{"formula": "URuB4", "sg": "Cmmm", "case": "+3% uniaxial strain along [001]", "xc": "r2SCAN", "D(E) averaged from about 0.4 eV below to about 0.4 eV above E_F [states/eV per atom]": 0.871, "E_strain [meV/atom]": 9.989, "σ_uniaxial (tensile > 0) [GPa]": 10.40}
{"formula": "Au6Sn5", "sg": "C2/c", "case": "+0.75% biaxial strain in the (001) plane", "xc": "PBEsol", "remark": "doubtful: the k-mesh, or the interpolation on it, may be too coarse", "D(E) averaged from about 0.4 eV below to about 0.4 eV above E_F [states/eV per atom]": 0.380}
{"formula": "Sb2As2Te3", "sg": "Pm, no. 6", "xc": "r2SCAN+rVV10", "D(E) averaged from about 0.4 eV below to about 0.4 eV above E_F [states/eV per atom]": 0.164}
{"formula": "Ir8Ni3", "sg": "C2/m, no. 12", "case": "pressure: 2.5 GPa", "xc": "r2SCAN", "D(E) averaged from about 0.4 eV below to about 0.4 eV above E_F [states/eV per atom]": 1.138}
{"formula": "TaMnSe5", "sg": "P21/m", "case": "no spin", "xc": "vdW-DF-cx", "D(E) averaged from about 0.4 eV below to about 0.4 eV above E_F [states/eV per atom]": 0.509}
{"formula": "Mn4Co8ZnIn3", "sg": "Pm-3m, no. 221", "xc": "vdW-DF2", "D(E) averaged from about 0.4 eV below to about 0.4 eV above E_F [states/eV per atom]": 0.924, "spin polarisation of the electronic states near the Fermi level [%]": 35.02, "max. atomic spin moment m_s [μ_B]": 3.004}
{"formula": "Cr3Te2Se2", "sg": "C2/m, no. 12", "case": "nonmagnetic calculation", "xc": "OFR2", "D(E) averaged from about 0.4 eV below to about 0.4 eV above E_F [states/eV per atom]": 1.138}
{"formula": "HfPtCuIn", "sg": "F-43m, no. 216", "xc": "LDA", "D(E) averaged from about 0.4 eV below to about 0.4 eV above E_F [states/eV per atom]": 0.368}
{"formula": "Fe2CoPd9", "sg": "P4/mmm, no. 123", "case": "strained +6.75% in shear between [001] and [100]", "xc": "r2SCAN", "D(E) averaged from about 0.4 eV below to about 0.4 eV above E_F [states/eV per atom]": 0.783, "spin polarisation of the electronic states near the Fermi level [%]": -50.07, "max. atomic spin moment m_s [μ_B]": 3.473}
{"formula": "Ge5Si3C6", "sg": "Cm", "xc": "GFN1-xTB (tight binding)", "D(E) averaged from about 0.4 eV below to about 0.4 eV above E_F [states/eV per atom]": 0.121}
{"formula": "NbMo3Se6Te2", "sg": "P3m1, no. 156", "case": "biaxially strained by +0.8% in the (0001) plane", "xc": "v2-sregTM", "remark": "doubtful: the average over energy may be far from the value at the Fermi level itself, and can even change the other way", "D(E) averaged from about 0.4 eV below to about 0.4 eV above E_F [states/eV per atom]": 0.252}
{"formula": "HfNb3Pt4Si4", "sg": "Pm, no. 6", "xc": "r2SCAN", "D(E) averaged from about 0.4 eV below to about 0.4 eV above E_F [states/eV per atom]": 0.482}
{"formula": "CrPt2Cd", "sg": "P4/mmm, no. 123", "xc": "r2SCAN", "D(E) averaged from about 0.4 eV below to about 0.4 eV above E_F [states/eV per atom]": 0.670, "max. atomic spin moment m_s [μ_B]": 3.004}
{"formula": "Ge5SSe5Te4", "sg": "P3m1, no. 156", "xc": "HSE06+D3(BJ)", "D(E) averaged from about 0.4 eV below to about 0.4 eV above E_F [states/eV per atom]": 0.345}
{"formula": "Zr2TiCo3Cu6", "sg": "Fmmm", "case": "+1.6% biaxial strain in the (001) plane, other dimensions held", "xc": "HISS", "D(E) averaged from about 0.4 eV below to about 0.4 eV above E_F [states/eV per atom]": 0.257}
{"formula": "δ-dinickel silicide", "case": "biaxially strained by -1.5% in the (100) plane", "xc": "LDA", "D(E) averaged from about 0.4 eV below to about 0.4 eV above E_F [states/eV per atom]": 0.380}
{"formula": "CaMnRuGe2", "sg": "I-4m2, no. 119", "case": "++− spin pattern", "xc": "r2SCAN", "D(E) averaged from about 0.4 eV below to about 0.4 eV above E_F [states/eV per atom]": 0.527, "spin polarisation of the electronic states near the Fermi level [%]": -2.91, "max. atomic spin moment m_s [μ_B]": 3.197, "E − E(FM start) [meV per Mn atom]": 158.5}
{"formula": "Fe5B2Si", "sg": "I4/mcm, no. 140", "case": "pressure: 12 GPa", "xc": "PBEsol", "D(E) averaged from about 0.4 eV below to about 0.4 eV above E_F [states/eV per atom]": 0.941, "spin polarisation of the electronic states near the Fermi level [%]": -38.37, "max. atomic spin moment m_s [μ_B]": 1.707}
{"formula": "Ba2CoNi3P8", "sg": "P-4m2, no. 115", "xc": "r2SCAN", "D(E) averaged from about 0.4 eV below to about 0.4 eV above E_F [states/eV per atom]": 0.451}
{"formula": "HfZr3Co4Pt4In4", "sg": "P-43m, no. 215", "xc": "BLYP", "D(E) averaged from about 0.4 eV below to about 0.4 eV above E_F [states/eV per atom]": 0.692, "spin polarisation of the electronic states near the Fermi level [%]": -19.18, "max. atomic spin moment m_s [μ_B]": 1.203}
{"formula": "Mo2CuAl2Ga", "sg": "I4/mmm", "xc": "PBEsol", "D(E) averaged from about 0.4 eV below to about 0.4 eV above E_F [states/eV per atom]": 0.562}
{"formula": "Pd5AuSb3", "sg": "P63/mcm, no. 193", "case": "pressure: 2.5 GPa", "xc": "vdW-DF2", "D(E) averaged from about 0.4 eV below to about 0.4 eV above E_F [states/eV per atom]": 0.450}
{"formula": "GeSi10C3", "sg": "R3m, no. 160", "xc": "SOGGA", "D(E) averaged from about 0.4 eV below to about 0.4 eV above E_F [states/eV per atom]": 0.159}
{"formula": "Mo4Co2NiAg", "sg": "Pmm2", "case": "on the lattice of Mo4Co2CuNi", "xc": "HSE06", "D(E) averaged from about 0.4 eV below to about 0.4 eV above E_F [states/eV per atom]": 0.556}